- monoclinic HfSn₃Se₈ (P2/m), atomically thin sheet, 2-layer slab: PBE+D3(BJ) ionisation energy 5.77 eV
- berndtite (SnS₂) (P3̄m1), atomically thin sheet, 1-layer-thick film: optB88-vdW ionisation energy 7.01 eV; vs measured: SnS2 (P-3m1): ionisation energy = 6.44 eV (single crystal, 300 K, slight surface contamination, possible band bending, XPS)
- tetragonal In₄AlP₅(100) surface (I4̄), t_film = 13.9 Å: PBE+D3(BJ) ionisation energy 4.37 eV
- rhombohedral Y₂ScGaN₄(112̄0) surface (R3m), t_film = 4.9 Å: DFT-PBEsol ionisation energy 3.43 eV
- hexagonal HfSe₂ (P6₃/mmc), atomically thin sheet, 4-layer slab: PBE+D3(BJ) ionisation energy 5.73 eV
- rutile MnF2 (P42/mnm), (001) surface, 6.6 Å film: PBEsol+U (remark: not the ground state) ionisation energy 5.85 eV
- monoclinic InGaAl₂Sb₄(010) surface (Cm), t_film = 11.0 Å: DFT-HSE06 ionisation energy 5.13 eV
- orthorhombic SiGeO₄(110) surface (C222₁), t_film = 5.0 Å: DFT-PBEsol (remark: doubtful: the cells may differ in a second way, such as a distortion that only some of them made, so their differences needn't come from the stated change) ionisation energy 8.48 eV